Calculated properties

substitutional C on the S site in freestanding 2H-WS₂ monolayer by rev-vdW-DF2 => ground-state charge for electron chemical potential at midgap 0.00 e
Nb_W in freestanding 1L WSe₂ (2H phase, biaxial strain ε = +2%) by r2SCAN+rVV10 => ground-state charge for electron chemical potential at midgap -1 e